Computed values

* (111) fcc Ni surface, 22.3 Å film: MACE-MPA-0 (machine-learned potential) surface energy σ 2.6 J/m^2; vs lab value: Ni (Fm-3m): mean surface energy = 2.385 J/m² (high temperature, printed temperature unit doubtful)
* α-cadmium sulfate (Pmn21), (100) surface plane, 9.9 Å thick: PBE surface energy σ 0.3 J/m^2
* (0001) rhombohedral In surface (R$\bar{3}$m), 14.2 Å film: PBE surface energy σ 0.3 J/m^2; vs lab value: In (phase not stated): mean surface energy = 0.674 J/m² (high temperature, printed temperature unit doubtful)
* (11$\bar{2}$0) hexagonal HfMoN$_2$ surface (P$\bar{6}$m2), 5.4 Å film: AM05 (remark: doubtful: it includes the strain energy of another functional's geometry) surface energy σ 1.2 J/m^2
* TiCoSi (Pnma), (100) surface, 12.2 Å film: SevenNet-l3i5 (machine-learned potential) surface energy σ 2.2 J/m^2
* (110) tetragonal SnHfO$_4$ surface (I4$_1$md), 4.8 Å film: PBE surface energy σ 1.2 J/m^2
* (111) bcc Mo surface, 7.3 Å film: LDA (remark: doubtful: it includes the strain energy of another functional's geometry) surface energy σ 3.7 J/m^2; vs lab value: Mo (bcc, Im-3m): mean surface energy = 2.2 J/m²
* (010) orthorhombic NiGe surface, 3.5 Å film: PBE surface energy σ 1.2 J/m^2